DFT results

Within r2SCAN meta-GGA, TaPt5Zn4 (space group P4/mmm) is found to have a shear modulus of 80.3 GPa, a Young's modulus of 213 GPa, a Poisson ratio of 0.33, a density of 16.2 g/cm³, a hydrostatic bulk modulus of 205 GPa and a universal anisotropy index of 0.56.
In experiments on Mn(NO3)2 (orthorhombic), the density is 2.2 g/cm³ (298 K). Mn(NO3)2 (space group Pa-3) was studied in r2SCAN+U, where its shear modulus equals 10.3 GPa, its Young's modulus equals 27.9 GPa, its Poisson ratio equals 0.36, its density equals 2.64 g/cm³, its hydrostatic bulk modulus equals 33.7 GPa and its universal anisotropy index equals 2.5.
Within r2SCAN meta-GGA, V3Zn2C (space group P4132, no. 213) is found to have a shear modulus of 125 GPa, a Young's modulus of 310 GPa, a Poisson ratio of 0.24, a density of 6.88 g/cm³, a hydrostatic bulk modulus of 198 GPa and a universal anisotropy index of 0.07.
PdSeS (space group P212121, no. 19) was studied in r2SCAN+rVV10, where its shear modulus equals 24.2 GPa, its Young's modulus equals 62.5 GPa, its Poisson ratio equals 0.29, its density equals 5.86 g/cm³, its hydrostatic bulk modulus equals 33.9 GPa and its universal anisotropy index equals 11.
Within r2SCAN+rVV10, YCo (space group R-3m) is found to have a shear modulus of 27.1 GPa, a Young's modulus of 70.9 GPa, a Poisson ratio of 0.31, a density of 5.44 g/cm³, a hydrostatic bulk modulus of 61.4 GPa and a universal anisotropy index of 1.2.
Within r2SCAN+U, ZnMnF6 (space group R-3, no. 148) is found to have a shear modulus of 34.0 GPa, a Young's modulus of 77.8 GPa, a Poisson ratio of 0.14, a density of 4.16 g/cm³, a hydrostatic bulk modulus of 31.8 GPa and a universal anisotropy index of 2.5.
Within r2SCAN meta-GGA, CaZrRh2 (space group P4/mmm) is found to have a shear modulus of 42.0 GPa, a Young's modulus of 112 GPa, a Poisson ratio of 0.33, a density of 7.42 g/cm³, a hydrostatic bulk modulus of 106 GPa and a universal anisotropy index of 0.30.
Within r2SCAN meta-GGA, Sc4PtAl (space group F-43m) is found to have a shear modulus of 35.4 GPa, a Young's modulus of 93.2 GPa, a Poisson ratio of 0.32, a density of 5.22 g/cm³, a hydrostatic bulk modulus of 84.5 GPa and a universal anisotropy index of 0.05.